Simulation summary

gaseous CoH(CH3O)(CO)2(NO) | PBE0-D3(BJ)//ωB97X-D3(BJ) (remark: spin-contaminated; a species has a lower, rearranged form) | energy of the triplet relative to the singlet 28.5 kJ/mol
InTe [Fm-3m] | PBEsol + Boltzmann transport with electron-phonon scattering (remark: the same calculation in r2SCAN missed its lab check; without dispersion, so weakly bound layers or chains may lie too far apart; the phonons aren't converged) | phonon-limited resistivity at 295 K 17.9 μΩ cm | electron mean free path at 295 K, as ρλ over the phonon-limited resistivity 6.49 nm
CH2* on Si-terminated C54-TiSi2(111) | RPBE//rev-vdW-DF2 (remark: the same calculation in rev-vdW-DF2 missed its lab check) | formation energy (against CH4(g) and H2(g)) 1.33 eV
the gas-phase dissociative electron attachment e⁻ + TiCp(NMe2)3 → TiCp(NMe2)2 + NMe2⁻ | B2GP-PLYP-D3(BJ)//ωB97X-D3(BJ) (remark: not checked against measurements) | thermochemical threshold energy at 0 K 2.62 eV
Si0.5Ge0.5(100)(2×1) with two H per dimer (one on each atom), etch step (*Ge)(*GeH)(*Si)SiF + HF(g) + H2O(g) → (*Ge)(*GeH)SiF2 + *SiH + H2O(g) (HF breaking the Si-Si back bond, with H2O as the proton's relay), at the Si that starts bonded to F at 1.61, Si at 2.36, Ge at 2.40 and Ge at 2.46 Å, whose 2.36 Å bond breaks, 1.22 nm² cell | HSE06-D3(BJ)//r2SCAN+rVV10 with a ωB97M-V cluster correction (remark: r2SCAN+rVV10 missed its lab check on barriers; one random arrangement of the alloy) | activation barrier (from the adsorbed state) 1.30 eV | transition-state energy (relative to the separated reactants) 0.49 eV | reverse barrier (from the adsorbed products) 1.80 eV
intermediate in the aqueous cleavage of the Si-H bond of SiH(SiH3)2-H (a cluster model of silicon) by water (helped by ethylenediamine), 3 further explicit waters, etchant at 1 mol/L, associative path; at this point: adduct | ωB97M-V/SMD//B3LYP-D4 | Si-H Wiberg bond order (bond to the leaving group) 0.90 | intrinsic atomic orbital charge on the central Si 0.40 e | intrinsic atomic orbital charge on the leaving H -0.17 e | Si-O Wiberg bond order (new bond) 0.35
β-Si3N4, rhodium-on-silicon substitution (Rh_Si), net spin 1 μB at charge -2 and 0 μB at charge -3, in a metastable form at charge -2 | DFT (r2SCAN) (remark: one charge is never the lowest (negative U); the spin is unsure) | mass-weighted displacement ΔQ between the charge states (-2/-3) 9.04 amu^½ Å | largest displacement of an atom between the charge states (-2/-3) 1.21 Å
F-terminated Si(100)-(2×1) (one F per dimer atom), C atom (in CH3; bonded to 3 H, and to Si of the surface) of reacted AlMe3 (split into C2H6AlF (with F from the slab, on F) and CH3 (on Si)), coverage 0.85 per nm² | r2SCAN ΔSCF on r2SCAN+rVV10 geometries (remark: its lab check passed, but had no case like this; other products may be lower) | core-level C 1s binding energy (from the vacuum level of the adsorbate-free surface, calibrated to one measured line) 289.94 eV
interstitial H near the Si4O5N2/Si(001) interface, 4.3 Å into the amorphous Si4O5N2 from interface 1, bonded to 1 N at charge +1, bonded to 1 Si at charge -1 | hybrid DFT (HSE06) (remark: one site in one model; this method missed its lab check) | transition level above valence band of Si (+1/-1) 0.65 eV | transition level below conduction band of Si (+1/-1) 0.47 eV | transition level above valence band of amorphous Si4O5N2 (+1/-1) 3.01 eV | transition level below conduction band of amorphous Si4O5N2 (+1/-1) 2.99 eV
Cd⁺ + I⁻ ion-pair channel in gas-phase electron–CdI collisions | ωB97M-V//ωB97X-D3(BJ) (remark: not checked against measurements) | thermochemical threshold energy at 0 K 6.86 eV
an isolated pair of neutral S and Cr atoms, lowest electronic state found, head-on collision, by centre-of-mass energy | scalar-relativistic LDA (remark: not checked against measurements) | distance of closest approach (at 1 eV) 1.526 Å | distance of closest approach (at 3 eV) 1.468 Å | distance of closest approach (at 10 eV) 1.336 Å | distance of closest approach (at 30 eV) 1.147 Å | distance of closest approach (at 100 eV) 0.899 Å | distance of closest approach (at 300 eV) 0.690 Å
a-Ru54Ta36N10, melt-quenched | DFT-PBEsol (remark: a learned potential made the glass) | density of states at the Fermi level 0.73 states/(eV atom)
4H-SiC [P63mc], silicon monovacancy (V_Si), on the quasi-cubic site of Si, net spin 3 μB at charge -1 and 2 μB at charge -2, in a metastable form at charge -1 | DD-r2SCAN (remark: such values missed their lab check) | relaxation energy (charge -1, from the geometry of charge -2) 0.36 eV | Huang Rhys factor (charge -1, from the geometry of charge -2) 5.1 | effective phonon energy (charge -1, along the -1/-2 configuration coordinate) 62 meV | relaxation energy (charge -2, from the geometry of charge -1) 0.35 eV | Huang Rhys factor (charge -2, from the geometry of charge -1) 4.6 | effective phonon energy (charge -2, along the -1/-2 configuration coordinate) 67 meV
a-ZrO2, reaction Zr-O + H2O → Zr-OH + H-O of one molecule with one Zr-O bond, at one 2.05 Å bond picked as typical, with the attacked Zr bonded to 7 O, and the leaving O to 3 Zr at angles of 98° and 140° to the bond | r2SCAN+rVV10 (remark: this method missed its lab check on reaction energies; a learned potential made the glass; other bonds change too; the search is unsure in glasses with a metal; the attacked bond doesn't fully break) | free energy of reaction (each gas at 1 bar, 25 °C) 0.72 eV | free energy of reaction (each gas at 1 bar, 400 °C) 1.41 eV | free energy of reaction (each gas at 1 bar, 900 °C) 2.30 eV
the gas-phase reaction GaMe3(NMe3) → GaMe3 + NMe3 | a collision-limit estimate on PBE0-D3(BJ) (remark: not checked against measurements) | log10 of an upper bound on the high-pressure rate constant in s⁻¹ (200 °C) 9.9 | log10 of an upper bound on the high-pressure rate constant in s⁻¹ (300 °C) 11.3 | log10 of an upper bound on the high-pressure rate constant in s⁻¹ (400 °C) 12.3
HfO2 (polar orthorhombic Pca2₁) doped with Al on 6.25% of the cation sublattice and charge-balanced by vacancies on 1.56% of O sites, clamped to the polar phase's (001) plane at +3% biaxial strain, in its own lowest orientation, one quasi-random Hf30Al2O63 cell | HSE06 on r2SCAN+rVV10 geometries (remark: not checked against measurements) | calculated band gap (counting any defect levels) 5.31 eV